Computed values

[PBEsol] CsBa6Ru3Os2O18 [P-3m1]: largest site-resolved magnetic moment = 0.79 μB, magnetic polarization J = 0.01 T, absolute DOS spin polarization at EF = 41 %